Calculated properties

When amorphous Si19Sb27Se54 (at.%) is calculated with r2SCAN+rVV10 (remark: a learned potential made the glass; this method failed its lab check; its conductivities tend to be low), the vibrational thermal conductivity at 100 K in the Allen–Feldman model is 0.113 W/m-K, the vibrational thermal conductivity at 150 K in the Allen–Feldman model is 0.120 W/m-K, the vibrational thermal conductivity at 200 K in the Allen–Feldman model is 0.123 W/m-K, the vibrational thermal conductivity at 250 K in the Allen–Feldman model is 0.125 W/m-K, the vibrational thermal conductivity at 400 K in the Allen–Feldman model is 0.127 W/m-K and the vibrational thermal conductivity at 500 K in the Allen–Feldman model is 0.128 W/m-K.
We ran r2SCAN+rVV10 on amorphous In2O3-Ga2O3 (molar ratio 71:29) (remark: a learned potential made the glass; this method failed its lab check; its conductivities tend to be low) and found that its vibrational thermal conductivity at 100 K in the Allen–Feldman model is 0.438 W/m-K, its vibrational thermal conductivity at 150 K in the Allen–Feldman model is 0.574 W/m-K, its vibrational thermal conductivity at 200 K in the Allen–Feldman model is 0.668 W/m-K, its vibrational thermal conductivity at 250 K in the Allen–Feldman model is 0.733 W/m-K, its vibrational thermal conductivity at 400 K in the Allen–Feldman model is 0.832 W/m-K and its vibrational thermal conductivity at 500 K in the Allen–Feldman model is 0.862 W/m-K.
When amorphous (SiO2)0.59(MgO)0.317(La2O3)0.06(K2O)0.033 is calculated with r2SCAN+rVV10 (remark: a learned potential made the glass; this method failed its lab check; its conductivities tend to be low), the vibrational thermal conductivity at 100 K in the Allen–Feldman model is 0.401 W/m-K, the vibrational thermal conductivity at 150 K in the Allen–Feldman model is 0.555 W/m-K, the vibrational thermal conductivity at 200 K in the Allen–Feldman model is 0.661 W/m-K, the vibrational thermal conductivity at 250 K in the Allen–Feldman model is 0.736 W/m-K, the vibrational thermal conductivity at 400 K in the Allen–Feldman model is 0.863 W/m-K and the vibrational thermal conductivity at 500 K in the Allen–Feldman model is 0.907 W/m-K.
We ran r2SCAN+rVV10 on amorphous SiO2–GeO2 (55 mol% SiO2, 45 mol% GeO2) (remark: a learned potential made the glass; the cells have voids; this method failed its lab check; its conductivities tend to be low) and found that its vibrational thermal conductivity at 100 K in the Allen–Feldman model is 0.417 W/m-K, its vibrational thermal conductivity at 150 K in the Allen–Feldman model is 0.534 W/m-K, its vibrational thermal conductivity at 200 K in the Allen–Feldman model is 0.606 W/m-K, its vibrational thermal conductivity at 250 K in the Allen–Feldman model is 0.654 W/m-K, its vibrational thermal conductivity at 400 K in the Allen–Feldman model is 0.739 W/m-K and its vibrational thermal conductivity at 500 K in the Allen–Feldman model is 0.771 W/m-K.
We ran r2SCAN+rVV10 on amorphous Si93N7 (mass density 2.479 g cm⁻³) (remark: a learned potential made the glass; this method failed its lab check; its conductivities tend to be low) and found that its vibrational thermal conductivity at 600 K in the Allen–Feldman model is 0.845 W/m-K.
When amorphous As33Sb32Te35 (at.%) is calculated with r2SCAN+rVV10 (remark: a learned potential made the glass; this method failed its lab check; its conductivities tend to be low), the vibrational thermal conductivity at 100 K in the Allen–Feldman model is 0.139 W/m-K, the vibrational thermal conductivity at 150 K in the Allen–Feldman model is 0.145 W/m-K, the vibrational thermal conductivity at 200 K in the Allen–Feldman model is 0.147 W/m-K, the vibrational thermal conductivity at 250 K in the Allen–Feldman model is 0.148 W/m-K, the vibrational thermal conductivity at 400 K in the Allen–Feldman model is 0.149 W/m-K and the vibrational thermal conductivity at 500 K in the Allen–Feldman model is 0.149 W/m-K.
We ran r2SCAN+rVV10 on amorphous Si84Mg10P6 oxide (remark: a learned potential made the glass; this method failed its lab check; its conductivities tend to be low) and found that its vibrational thermal conductivity at 100 K in the Allen–Feldman model is 0.430 W/m-K, its vibrational thermal conductivity at 150 K in the Allen–Feldman model is 0.602 W/m-K, its vibrational thermal conductivity at 200 K in the Allen–Feldman model is 0.722 W/m-K, its vibrational thermal conductivity at 250 K in the Allen–Feldman model is 0.809 W/m-K, its vibrational thermal conductivity at 400 K in the Allen–Feldman model is 0.965 W/m-K and its vibrational thermal conductivity at 500 K in the Allen–Feldman model is 1.02 W/m-K.
When amorphous C54B26Si11N9 (mass density 2.165 g cm⁻³) is calculated with r2SCAN+rVV10 (remark: a learned potential made the glass; this method failed its lab check; its conductivities tend to be low), the vibrational thermal conductivity at 100 K in the Allen–Feldman model is 0.434 W/m-K, the vibrational thermal conductivity at 150 K in the Allen–Feldman model is 0.727 W/m-K, the vibrational thermal conductivity at 200 K in the Allen–Feldman model is 0.979 W/m-K, the vibrational thermal conductivity at 250 K in the Allen–Feldman model is 1.18 W/m-K, the vibrational thermal conductivity at 400 K in the Allen–Feldman model is 1.56 W/m-K and the vibrational thermal conductivity at 500 K in the Allen–Feldman model is 1.70 W/m-K.
We ran r2SCAN+rVV10 on amorphous (Ta2O5)0.333(SiO2)0.573(TiO2)0.093 (remark: a learned potential made the glass; this method failed its lab check; its conductivities tend to be low) and found that its vibrational thermal conductivity at 100 K in the Allen–Feldman model is 0.350 W/m-K, its vibrational thermal conductivity at 150 K in the Allen–Feldman model is 0.465 W/m-K, its vibrational thermal conductivity at 200 K in the Allen–Feldman model is 0.545 W/m-K, its vibrational thermal conductivity at 250 K in the Allen–Feldman model is 0.605 W/m-K, its vibrational thermal conductivity at 400 K in the Allen–Feldman model is 0.717 W/m-K and its vibrational thermal conductivity at 500 K in the Allen–Feldman model is 0.759 W/m-K.
When amorphous Ge20Te50Se25S5 (at.%) is calculated with r2SCAN+rVV10 (remark: a learned potential made the glass; this method failed its lab check; its conductivities tend to be low), the vibrational thermal conductivity at 600 K in the Allen–Feldman model is 0.124 W/m-K.
When amorphous HfO2–TiO2–SiO2 (53 mol% HfO2, 25 mol% TiO2, 22 mol% SiO2) is calculated with r2SCAN+rVV10 (remark: a learned potential made the glass; this method failed its lab check; its conductivities tend to be low), the vibrational thermal conductivity at 100 K in the Allen–Feldman model is 0.362 W/m-K, the vibrational thermal conductivity at 150 K in the Allen–Feldman model is 0.511 W/m-K, the vibrational thermal conductivity at 200 K in the Allen–Feldman model is 0.625 W/m-K, the vibrational thermal conductivity at 250 K in the Allen–Feldman model is 0.710 W/m-K, the vibrational thermal conductivity at 400 K in the Allen–Feldman model is 0.855 W/m-K and the vibrational thermal conductivity at 500 K in the Allen–Feldman model is 0.903 W/m-K.
We ran r2SCAN+rVV10 on amorphous SnO2–ZrO2 (71 mol% SnO2, 29 mol% ZrO2) (remark: a learned potential made the glass; this method failed its lab check; its conductivities tend to be low) and found that its vibrational thermal conductivity at 100 K in the Allen–Feldman model is 0.445 W/m-K, its vibrational thermal conductivity at 150 K in the Allen–Feldman model is 0.613 W/m-K, its vibrational thermal conductivity at 200 K in the Allen–Feldman model is 0.735 W/m-K, its vibrational thermal conductivity at 250 K in the Allen–Feldman model is 0.821 W/m-K, its vibrational thermal conductivity at 400 K in the Allen–Feldman model is 0.958 W/m-K and its vibrational thermal conductivity at 500 K in the Allen–Feldman model is 1.00 W/m-K.
When amorphous (Al2O3)0.383(HfO2)0.582(Ta2O5)0.035 is calculated with r2SCAN+rVV10 (remark: a learned potential made the glass; this method failed its lab check; its conductivities tend to be low), the vibrational thermal conductivity at 100 K in the Allen–Feldman model is 0.378 W/m-K, the vibrational thermal conductivity at 150 K in the Allen–Feldman model is 0.562 W/m-K, the vibrational thermal conductivity at 200 K in the Allen–Feldman model is 0.710 W/m-K, the vibrational thermal conductivity at 250 K in the Allen–Feldman model is 0.823 W/m-K, the vibrational thermal conductivity at 400 K in the Allen–Feldman model is 1.02 W/m-K and the vibrational thermal conductivity at 500 K in the Allen–Feldman model is 1.08 W/m-K.
When amorphous Sn5Ge26As19Te50 (at.%) is calculated with r2SCAN+rVV10 (remark: a learned potential made the glass; this method failed its lab check; its conductivities tend to be low), the vibrational thermal conductivity at 100 K in the Allen–Feldman model is 0.128 W/m-K, the vibrational thermal conductivity at 150 K in the Allen–Feldman model is 0.133 W/m-K, the vibrational thermal conductivity at 200 K in the Allen–Feldman model is 0.135 W/m-K, the vibrational thermal conductivity at 250 K in the Allen–Feldman model is 0.136 W/m-K, the vibrational thermal conductivity at 400 K in the Allen–Feldman model is 0.138 W/m-K and the vibrational thermal conductivity at 500 K in the Allen–Feldman model is 0.138 W/m-K.
We ran r2SCAN+rVV10 on amorphous Al46Si38Hf16 oxide (remark: a learned potential made the glass; this method failed its lab check; its conductivities tend to be low) and found that its vibrational thermal conductivity at 100 K in the Allen–Feldman model is 0.391 W/m-K, its vibrational thermal conductivity at 150 K in the Allen–Feldman model is 0.570 W/m-K, its vibrational thermal conductivity at 200 K in the Allen–Feldman model is 0.704 W/m-K, its vibrational thermal conductivity at 250 K in the Allen–Feldman model is 0.803 W/m-K, its vibrational thermal conductivity at 400 K in the Allen–Feldman model is 0.978 W/m-K and its vibrational thermal conductivity at 500 K in the Allen–Feldman model is 1.04 W/m-K.
We ran r2SCAN+rVV10 on amorphous Hf72Si19Zr9 oxynitride with 50% N (remark: a learned potential made the glass; this method failed its lab check; its conductivities tend to be low) and found that its vibrational thermal conductivity at 100 K in the Allen–Feldman model is 0.368 W/m-K, its vibrational thermal conductivity at 150 K in the Allen–Feldman model is 0.504 W/m-K, its vibrational thermal conductivity at 200 K in the Allen–Feldman model is 0.612 W/m-K, its vibrational thermal conductivity at 250 K in the Allen–Feldman model is 0.695 W/m-K, its vibrational thermal conductivity at 400 K in the Allen–Feldman model is 0.836 W/m-K and its vibrational thermal conductivity at 500 K in the Allen–Feldman model is 0.882 W/m-K.